Calculated properties

CsSbCl₄ in No. 12 was studied in r²SCAN+rVV10 shifted to the HSE06 gap, where its refractive index at 589 nm (at 56° from c) equals 1.90, its refractive index at 589 nm (at 30° from a) equals 2.03 and its refractive index at 589 nm (along b) equals 2.06.
Within r²SCAN shifted to the HSE06 gap, YSnO₂N in No. 185 is found to have a refractive index at 589 nm (across c) of 2.20 and a refractive index at 589 nm (along c) of 2.13.
Within r²SCAN+rVV10 shifted to the HSE06 gap, Tl2PbGeS4 in P21/c is found to have a refractive index at 589 nm (at 36° from c) of 3.04, a refractive index at 589 nm (along b) of 3.06 and a refractive index at 589 nm (at 32° from a) of 3.07.
NaCmPo₂ in No. 166 was studied in r²SCAN+rVV10 shifted to the HSE06 gap, where its refractive index at 589 nm (across c) equals 3.73 and its refractive index at 589 nm (along c) equals 3.21.
Within r²SCAN+rVV10 shifted to the HSE06 gap, K₂Li₂ThSe₄ in No. 12 is found to have a refractive index at 589 nm (at 10° from c) of 2.28, a refractive index at 589 nm (at 11° from a) of 2.34 and a refractive index at 589 nm (along b) of 2.39.
Within r²SCAN shifted to the HSE06 gap, Sr₂(CN₂)Cl₂ in No. 12 is found to have a refractive index at 589 nm (along b) of 1.68, a refractive index at 589 nm (at 26° from c) of 1.69 and a refractive index at 589 nm (at 18° from a) of 1.95.
Within r²SCAN+rVV10 shifted to the HSE06 gap, C₆H₆CuIN₂O in No. 14 is found to have a refractive index at 589 nm (along b) of 1.93, a refractive index at 589 nm (at 27° from a) of 2.17 and a refractive index at 589 nm (at 44° from c) of 2.32.
Within r²SCAN shifted to the HSE06 gap, Ga₂TiO₅ in No. 4 is found to have a refractive index at 589 nm (along c) of 2.03, a refractive index at 589 nm (along b) of 2.03 and a refractive index at 589 nm (perpendicular to the bc plane) of 2.06.
Rh₃TeBr₇ in No. 156 was studied in r²SCAN+rVV10 shifted to the HSE06 gap, where its refractive index at 589 nm (across c) equals 3.27 and its refractive index at 589 nm (along c) equals 3.03.
Mn₂P₅O₁₆ in No. 13 was studied in r²SCAN+U shifted to the HSE06 gap, where its refractive index at 589 nm (at 12° from c) equals 1.36, its refractive index at 589 nm (at 12° from a) equals 1.85 and its refractive index at 589 nm (along b) equals 1.85.
Within r²SCAN shifted to the HSE06 gap, Cu₂MnGeS₄ in No. 121 is found to have a refractive index at 589 nm (across c) of 3.00 and a refractive index at 589 nm (along c) of 3.13.
Within r²SCAN shifted to the HSE06 gap + spin-orbit coupling, Ca₄Bi₂Te in No. 122 is found to have a refractive index at 589 nm (across c) of 3.81 and a refractive index at 589 nm (along c) of 3.77.